Simulation summary

Compound & Space group & System & Method & Remark & Highest zone-center phonon [cm⁻¹] \\
\hline
tetragonal ordered Cd₀.₅Hg₀.₅Te & P4̄m2, No. 115 & - & r2SCAN meta-GGA & without LO-TO splitting & 143 \\
bismuth indium telluride (BiInTe₃) & - & two-dimensional crystal & DFT-LDA & without LO-TO splitting & 167 \\
B2 RuAl & Pm-3m & - & GGA-PBEsol & without LO-TO splitting & 323 \\
ZnWO3 & C2/m & - & r2SCAN meta-GGA & without LO-TO splitting & 773 \\